the reaction SiH(SiH$_{3}$)$_{2}$-SiH$_{3}$ + HF$_{2}$⁻ (Si-Si cleavage, aqueous, Si cluster model) (associative attack at 1 molar etchant, with 3 more water molecules included explicitly) was studied in PBE0-D3(BJ)/SMD//B3LYP-D4 (remark: this method missed its lab check; the change with temperature is unreliable), where its log10(k$_{Eyring}$/s⁻¹) per bond at 80 °C with 1 mol/L etchant equals -6.3.

the aqueous oxidation of the Si-Si bond of Si(SiH3)F2-SiH3 (a cluster model of silicon) by H2O2 with HCl (3 further explicit waters, etchant at 1 mol/L, its parts already together, multistep oxidation) was studied in LC-ωPBE-D3(BJ)/SMD//B3LYP-D4 (remark: this method missed its lab check; the change with temperature is unreliable), where its log10 of the reaction rate per bond in 1/s from the Eyring equation at 80 °C with the preassociated etchant complex at 1 M equals -2.3.

Within r²SCAN-D4/SMD//B3LYP-D4, the aqueous cleavage of the Si-O bond of Si-OH at a corner of the cage Si4O6, whose other corners bear H (a cluster model of SiO2) by HF with H3O⁺ (3 extra explicit H2O, [preassociated etchant] = 1 M, associative mechanism) (remark: this method missed its lab check; the change with temperature is unreliable) is found to have a log10 of the reaction rate per bond in 1/s from the Eyring equation at 80 °C with the preassociated etchant complex at 1 M of 4.4.

Within r²SCAN-D4/SMD//B3LYP-D4, Si-O bond cleavage in Si(OH)$_{2}$F-OH by HF in aqueous solution (associative attack at 1 molar etchant, with 3 more water molecules included explicitly) (remark: this method missed its lab check; the change with temperature is unreliable) is found to have a log10(k$_{Eyring}$/s⁻¹) per bond at 80 °C with 1 mol/L etchant of 6.6.

Within PBE0-D3(BJ)/SMD//B3LYP-D4, the aqueous Si(OSiH$_{3}$)$_{3}$-NHSiH$_{3}$ + H$_{3}$PO$_{4}$ reaction (Si–N cleavage, silicon oxynitride cluster model) (associative attack at 1 molar etchant, with 3 more water molecules included explicitly) (remark: this method missed its lab check; the change with temperature is unreliable; ωB97M-V's Si-N barriers are far below those from measured etch rates) is found to have a log10(k$_{Eyring}$/s⁻¹) per bond at 80 °C with 1 mol/L etchant of 2.6 and a log10(k$_{Eyring}$/s⁻¹) per bond at 160 °C with 1 mol/L etchant of 2.4.

Within ωB97M-V/C-PCM//B3LYP-D4, the reaction SiH$_{2}$(OH)-Si(SiH$_{3}$)$_{3}$ + HF$_{2}$⁻ (Si-Si cleavage, aqueous, Si cluster model) (associative attack at 1 molar etchant, with 3 more water molecules included explicitly) (remark: this method missed its lab check; the change with temperature is unreliable) is found to have a log10(k$_{Eyring}$/s⁻¹) per bond at 80 °C with 1 mol/L etchant of 3.8.

Within LC-ωPBE-D3(BJ)/SMD//B3LYP-D4, the cleavage of the Si–O bond by aqueous OH⁻ in the Si(OH)$_{2}$F-OSiH$_{3}$ cluster model of SiO$_{2}$ (associative attack at 1 molar etchant, with 3 more water molecules included explicitly) (remark: this method missed its lab check; the change with temperature is unreliable) is found to have a log10(k$_{Eyring}$/s⁻¹) per bond at 80 °C with 1 mol/L etchant of 4.5.

Within PBE0-D3(BJ)/SMD//B3LYP-D4, the aqueous cleavage of the Si-O bond of Si(OH)F2-OSiH3 (a cluster model of SiO2) by water (helped by NH4⁺) (associative attack at 1 molar etchant, with 3 more water molecules included explicitly) (remark: this method missed its lab check; the change with temperature is unreliable) is found to have a log10(k$_{Eyring}$/s⁻¹) per bond at 80 °C with 1 mol/L etchant of 3.7.

the aqueous cleavage of the Si-O bond of Si(OH)2-O in the ring Si(OH)2O(Si(OH)2O) (a cluster model of strained SiO2) by H3PO4 (associative attack at 1 molar etchant, with 3 more water molecules included explicitly) was studied in ωB97M-V/C-PCM//B3LYP-D4 (remark: this method missed its lab check; the change with temperature is unreliable), where its log10(k$_{Eyring}$/s⁻¹) per bond at 80 °C with 1 mol/L etchant equals 8.2 and its log10(k$_{Eyring}$/s⁻¹) per bond at 160 °C with 1 mol/L etchant equals 6.9.

ethylenediamine-mediated hydrolysis of the organosilicate low-k model compound Si(CH$_{3}$)(OH)$_{2}$–OSiH$_{3}$ at its Si–O bond in aqueous medium (associative attack at 1 molar etchant, with 3 more water molecules included explicitly) was studied in LC-ωPBE-D3(BJ)/SMD//B3LYP-D4 (remark: this method missed its lab check; the change with temperature is unreliable), where its log10(k$_{Eyring}$/s⁻¹) per bond at 80 °C with 1 mol/L etchant equals 2.0.

Within PBE0-D3(BJ)/SMD//B3LYP-D4, V–O bond cleavage in VO(OH)$_{2}$-OVO(OH)$_{2}$ (a cluster model of V$_{2}$O$_{5}$) by HF together with H$_{3}$O⁺ in aqueous solution (3 additional explicit water molecules, 1 M preassociated etchant, incoming ligand binds to the metal first) (remark: this method missed its lab check; the change with temperature is unreliable; the metal has fewer neighbors than in many solids, so may react far more easily than its film; the metal may hold too few waters; ωB97M-V's barriers on metals are below measured ones; forms with a further bridge, which can be much lower, were left out) is found to have a log10 of the reaction rate per bond in 1/s from the Eyring equation at 80 °C with the preassociated etchant complex at 1 M of 3.8.

Within ωB97M-V/C-PCM//B3LYP-D4, the aqueous cleavage of the Ti-N bond of Ti(OH)3-NHTi(OH)3 (a cluster model of the oxidised surface of a nitride of Ti) by water (helped by NH3) (3 further explicit waters, etchant at 1 mol/L, hydrolysis) (remark: this method missed its lab check; the change with temperature is unreliable; the metal has fewer neighbors than in many solids, so may react far more easily than its film; the metal may hold too few waters; ωB97M-V's barriers on metals are below measured ones; forms with a further bridge, which can be much lower, were left out) is found to have a log10(k$_{Eyring}$/s⁻¹) per bond at 80 °C with 1 mol/L etchant of 8.8.

the aqueous oxidation of the Si-Si bond of SiH2(OH)-SiH2F (a cluster model of silicon) by HO2⁻ (3 further explicit waters, etchant at 1 mol/L, multistep oxidation) was studied in r²SCAN-D4/SMD//B3LYP-D4 (remark: this method missed its lab check; the change with temperature is unreliable), where its log10(k$_{Eyring}$/s⁻¹) per bond at 80 °C with 1 mol/L etchant equals 11.3.

Within ωB97M-V/C-PCM//B3LYP-D4, the reaction of NH$_{3}$ with SiH$_{2}$(GeH$_{3}$)–GeH$_{3}$ (model compound for SiGe) that cleaves the Si–Ge linkage in aqueous solution (explicit solvation by 3 extra waters, 1 molar etchant, direct channel, not via an adduct) (remark: this method missed its lab check; the change with temperature is unreliable; ωB97M-V's barriers for Ge and SiGe are far above those from measured etch rates) is found to have a log10(k$_{Eyring}$/s⁻¹) per bond at 80 °C with 1 mol/L etchant of -7.9.

Within ωB97M-V/C-PCM//B3LYP-D4, the SiF$_{3}$-H + CH3CO3H reaction (Si–H oxidation, aqueous) (explicit solvation by 3 extra waters, 1 molar etchant, oxidation in more than one elementary step) (remark: this method missed its lab check; the change with temperature is unreliable; B3LYP-D4 and ωB97M-V disagree, so the saddle may be misplaced; probably too high, as this functional overestimates saddles with a long O-O bond) is found to have a log10(k$_{Eyring}$/s⁻¹) per bond at 80 °C with 1 mol/L etchant of -1.3.

Within ωB97M-V/C-PCM//B3LYP-D4, borosilicate glass Si-O scission by H$_{3}$PO$_{4}$ (aqueous, cluster model Si(OH)$_{3}$-OB(OH)$_{2}$) (associative attack at 1 molar etchant, with 3 more water molecules included explicitly) (remark: this method missed its lab check; the change with temperature is unreliable) is found to have a log10(k$_{Eyring}$/s⁻¹) per bond at 80 °C with 1 mol/L etchant of 2.7 and a log10(k$_{Eyring}$/s⁻¹) per bond at 160 °C with 1 mol/L etchant of 2.5.

Si-Ge cleavage by aqueous HF/CH3COOH in a Si(GeH$_{3}$)(OH)$_{2}$-GeH$_{3}$ cluster representing SiGe (3 extra explicit H2O, [preassociated etchant] = 1 M, associative mechanism) was studied in LC-ωPBE-D3(BJ)/SMD//B3LYP-D4 (remark: this method missed its lab check; the change with temperature is unreliable; ωB97M-V's barriers for Ge and SiGe are far above those from measured etch rates), where its log10 of the reaction rate per bond in 1/s from the Eyring equation at 80 °C with the preassociated etchant complex at 1 M equals 0.7.

Within PBE0-D3(BJ)/SMD//B3LYP-D4, the oxidative attack of aqueous HO$_{2}$⁻ on the Si–Ge bond of the SiH(OH)$_{2}$–GeH$_{3}$ cluster model of SiGe (explicit solvation by 3 extra waters, 1 molar etchant, oxidation in more than one elementary step) (remark: this method missed its lab check; the change with temperature is unreliable; ωB97M-V's barriers for Ge and SiGe are far above those from measured etch rates) is found to have a log10(k$_{Eyring}$/s⁻¹) per bond at 80 °C with 1 mol/L etchant of 7.0.

Within PBE0-D3(BJ)/SMD//B3LYP-D4, the aqueous cleavage of the Sn-O bond of Sn(OH)3-OZn(OH)(H2O)2 (a cluster model of an oxide of In, Ga, Zn or Sn, such as IGZO or ITO) by H2O2 (keeping its O-O bond) (3 further explicit waters, etchant at 1 mol/L, a path on which the metal first binds the new group) (remark: this method missed its lab check; the change with temperature is unreliable; another path, with a much lower barrier, may be taken instead; the metal has fewer neighbors than in many solids, so may react far more easily than its film; the metal may hold too few waters; ωB97M-V's barriers on metals are below measured ones; forms with a further bridge, which can be much lower, were left out) is found to have a log10(k$_{Eyring}$/s⁻¹) per bond at 80 °C with 1 mol/L etchant of 5.6.

the aqueous cleavage of the Y-O bond of Y(OH)2(H2O)-OSi(OH)3 (a cluster model of a silicate of Y) by water (neat H₂O, hydrolytic route, 3 added explicit H₂O) was studied in LC-ωPBE-D3(BJ)/SMD//B3LYP-D4 (remark: this method missed its lab check; the change with temperature is unreliable; the metal has fewer neighbors than in many solids, so may react far more easily than its film; the metal may hold too few waters; ωB97M-V's barriers on metals are below measured ones; forms with a further bridge, which can be much lower, were left out), where its log10 of the pseudo-first-order Eyring rate constant per bond in s⁻¹ at 80 °C in pure water equals 5.9 and its log10 of the pseudo-first-order Eyring rate constant per bond in s⁻¹ at 160 °C in pure water equals 6.9.

the aqueous cleavage of the In-O bond of In(OH)2(H2O)-OSn(OH)3 (a cluster model of an oxide of In, Ga, Zn or Sn, such as IGZO or ITO) by F⁻ (3 extra explicit H2O, [etchant] = 1 M, incoming ligand coordinates to the metal first) was studied in LC-ωPBE-D3(BJ)/SMD//B3LYP-D4 (remark: this method missed its lab check; the change with temperature is unreliable; the metal has fewer neighbors than in many solids, so may react far more easily than its film; the metal may hold too few waters; ωB97M-V's barriers on metals are below measured ones; forms with a further bridge, which can be much lower, were left out), where its log10(k$_{Eyring}$/s⁻¹) per bond at 80 °C with 1 mol/L etchant equals 8.1.

aqueous-phase Si–N bond breaking by H$_{2}$SO$_{4}$ in silicon nitride modeled by the Si(NH$_{2}$)$_{2}$F-NHSiH$_{3}$ cluster (3 extra explicit H2O, [preassociated etchant] = 1 M, associative mechanism) was studied in LC-ωPBE-D3(BJ)/SMD//B3LYP-D4 (remark: this method missed its lab check; the change with temperature is unreliable; probably overstates the barrier, as another protonated group would leave first; ωB97M-V's Si-N barriers are far below those from measured etch rates), where its log10 of the reaction rate per bond in 1/s from the Eyring equation at 80 °C with the preassociated etchant complex at 1 M equals 6.7 and its log10 of the reaction rate per bond in 1/s from the Eyring equation at 160 °C with the preassociated etchant complex at 1 M equals 8.1.

the cleavage of the Si–O bond in the Ti silicate model cluster Si(OH)$_{3}$-OTi(OH)$_{3}$ by aqueous OH⁻ (associative attack at 1 molar etchant, with 3 more water molecules included explicitly) was studied in LC-ωPBE-D3(BJ)/SMD//B3LYP-D4 (remark: this method missed its lab check; the change with temperature is unreliable; the metal has fewer neighbors than in many solids, so may react far more easily than its film; the metal may hold too few waters; forms with a further bridge, which can be much lower, were left out), where its log10(k$_{Eyring}$/s⁻¹) per bond at 80 °C with 1 mol/L etchant equals 1.2.

Within LC-ωPBE-D3(BJ)/SMD//B3LYP-D4, the aqueous cleavage of the Si-C bond of SiF3-CH3 (a cluster model of a low-k organosilicate) by OH⁻ (2 further explicit waters, etchant at 1 mol/L, associative path) (remark: this method missed its lab check; the change with temperature is unreliable) is found to have a log10(k$_{Eyring}$/s⁻¹) per bond at 80 °C with 1 mol/L etchant of -8.0.